Formula & Symmetry & Functional & Elastic shear modulus [GPa] & Young modulus [GPa] & Lateral contraction ratio ν & D$_{calc}$ [g/cm^3] & B [GPa] & Universal elastic anisotropy (A$_{U}$) \\
\hline
Fe$_{2}$Pd$_{3}$Ag & #123 & r2SCAN & 47.4 & 129 & 0.36 & 10.3 & 158 & 0.84 \\
ordered HfGe$_{0.5}$Si$_{0.5}$ & #38 & r2SCAN & 86.5 & 218 & 0.26 & 10.9 & 150 & 0.89 \\